First-principles data

compound & symmetry & case & functional & remark & result \\
\hline
alpha-quartz SiO2 & P3221 & P on Si's site, charge 0, spin 1/2, about C2 symmetry & HSE06 & this charge is never the stable one & net spin on all the O atoms 0.46 electrons; net spin on all the P atoms 0.53 electrons; net spin on all the Si atoms 0.01 electrons \\
anatase (titanium dioxide) & - & substitutional Y on the Ti site (YTi), net charge +1, electron spin 1, approximately tetragonal D$_{2d}$ symmetry & r2SCAN on HSE06 geometries & a lower, rearranged state exists & net spin on all the O atoms 2.10 electrons; net spin on all the Ti atoms -0.10 electrons; net spin on all the Y atoms 0.00 electrons \\
baddeleyite (zirconia) & - & interstitial O ($\mathrm{O_{i}}$), spin-1/2 center with charge +1 and roughly C1 symmetry & PBEsol on HSE06 geometries & this charge is never the stable one & net spin on all the O atoms 1.01 electrons; net spin on all the Zr atoms -0.01 electrons \\
wurtzite zinc oxide & - & Si-vacancy pair (SiZn–VZn), spin-1/2 center with charge +1 and roughly C1 symmetry & HSE06 & - & net spin on all the O atoms 0.98 electrons; net spin on all the Si atoms 0.00 electrons; net spin on all the Zn atoms 0.02 electrons \\